Computed values

formula & symmetry & system & functional & remark & isotropic ¹⁴N hfcc [MHz] & b(¹⁴N) in A∥ = a + 2b [MHz] & quadrupolar coupling constant C$_Q$ for nitrogen-14 [MHz] & net unpaired spin inside the atomic Voronoi polyhedron [electrons] \\
\hline
β-Si3N4 & P63/m & C on N's site next to C on N's site, charge -1, spin 1/2, on the N site with 3 Si at a mean 1.73 Å and the N site with 3 Si at a mean 1.73 Å, about C3h symmetry, nucleus: N with 3 Si at 1.73 to 1.76 Å, 2.94 Å from the atom with the most spin, mean of 6 alike & PBEsol on HSE06 geometries & this charge is never the stable one & 2.00 & 0.44 & -2.13 & 0.008 \\